{"formula": "C12H32N2O20P4Sn6", "sg": "#2", "xc": "r2SCAN + SOC", "spin-splitting energy ΔE (VB) [meV]": 0.00, "valence-band spin-splitting coefficient α [eV Å]": 0.00, "SOC-induced conduction-band spin splitting [meV]": 0.00, "spin-splitting strength α in the conduction band [eV Å]": 0.00}